First-principles data

Si2N2O (Cmc2_1), Zn_Si center, charge -2, atom: Si with 1 O at 1.56 Å and 3 N at 1.75 Å, 3.1 Å from the defect; r2SCAN meta-GGA; QTAIM atomic charge of Si in the ground state: 3.13 e; Bader charge difference Δq of Si (defective minus pristine crystal): -0.02 e
Si0.5Ge0.5(100)-(2×1), with one H on each dimer atom, surface Si atom (bonded to Si and 2 Ge, and to O of the adsorbate; level with the adsorbate-free surface's top heavy atom) beside reacted MeCHO (turned into C2H5O (with H from the slab, on Si)), coverage 0.82 per nm²; r²SCAN on r²SCAN+rVV10 geometries (remark: one random arrangement of the alloy; other products may be lower); Q_Bader of Si (ground state): 1.11 e; Si Bader charge (core-hole state, incl. hole charge): 0.22 e
O-precovered Ru(0001) (0.25 ML, hcp sites, 2×2), Si atom (bonded to N and 3 C) of intact adsorbed trimethyl(pyrrolidino)silane, coverage 0.99 per nm²; r²SCAN on r²SCAN+rVV10 geometries (remark: the hole is probably overscreened in this small cell); Si Bader charge (core-hole state, incl. hole charge): 2.15 e; core-hole-induced increase in the adsorbate's Bader electron count (overestimates CT): 0.38
adsorbate-free (111) surface of CoSi2 with Si/Co/Si as its top three atomic layers, surface Si atom (bonded to 3 Co and 2 Si, and to Ta of the adsorbate; 0.1 Å above the adsorbate-free surface's top heavy atom) beside reacted Ta(NMe2)5 (split into C8H24N4Ta (on Co and Si) and C2H6N (on Si)), coverage 0.91 per nm²; r²SCAN on r²SCAN+rVV10 geometries (remark: other products may be lower); Q_Bader of Si (ground state): 0.38 e; Si Bader charge (core-hole state, incl. hole charge): -0.49 e
Ta (P4_2/mnm), Si_i center; r2SCAN meta-GGA; Bader charge on Si: -1.39 e; μ(Si): 0.0 μ_B; V_rel: 15.2 Å³; d_min(Si-Ta): 2.49 angstrom
amorphous InGaZnO4 with 6.9 OH per nm², Si atom (in Cl4HOSi2; bonded to O, Cl and Si, and to O of the surface) of the adsorbed product of the step O-Si(SiCl3)Cl2* + H2O → O-Si(SiCl3)Cl(OH)* + HCl (earlier: Si2Cl6 binds at O-H and loses Cl as HCl; SiCl3 = trichlorosilyl), coverage 0.86 per nm²; r²SCAN on r²SCAN+rVV10 geometries (remark: one small patch, and a learned potential made the glass; the surface is metastable, as it has a lower form; the product may have lower forms); Q_Bader of Si (ground state): 2.57 e; Si Bader charge (core-hole state, incl. hole charge): 1.92 e; core-hole-induced increase in the adsorbate's Bader electron count (overestimates CT): 0.28
bare Si(100) in the p(2×2) buckled-dimer reconstruction, surface Si atom (bonded to 3 Si, and to Cl of the adsorbate; 0.5 Å below the adsorbate-free surface's top heavy atom; one of 2 alike) beside intact adsorbed InCl3, coverage 0.85 per nm²; r²SCAN on r²SCAN+rVV10 geometries (remark: partly dissociated, with a bond stretched by over 18%; at best metastable, as a reacted form is lower); Q_Bader of Si (ground state): 0.31 e; Si Bader charge (core-hole state, incl. hole charge): -0.68 e
β-Si3N4 (P63/m), Ag on Si's site, charge -3, atom: Si with 4 N at 1.62 to 1.77 Å, 3.0 Å from the defect; r2SCAN meta-GGA; QTAIM atomic charge of Si in the ground state: 3.08 e; Bader charge difference Δq of Si (defective minus pristine crystal): 0.00 e